When ordered In0.4Al0.6Sb (Imm2) is calculated with GGA-PBEsol, the longitudinal speed of sound in a polycrystal is 4.120 km/s, the transverse speed of sound in a polycrystal is 2.282 km/s and the elastic Debye temperature is 240.5 K.
When Zr5HfMg3 (Cm) is calculated with r²SCAN, the longitudinal speed of sound in a polycrystal is 4.902 km/s, the transverse speed of sound in a polycrystal is 2.865 km/s and the elastic Debye temperature is 330.9 K.